Calculated properties

Task: estimate the rev-vdW-DF2 result for splitting of Mo(C6H6)(CO)2* into co-products Mo(CO)2* and C6H6* on the (110) face of molybdenum (remark: a much lower path may exist; DFT didn't follow the whole path).
Answer: r(Mo···C) of the scissile bond in the transition structure 3.48 angstrom, abs(ν$_{imag}$) at the TS, rigid slab 102 cm⁻¹, net Bader charge of the adsorbate at the transition state -3.05 e and ΔE$_{ZPE}$‡ for the forward reaction -0.17 eV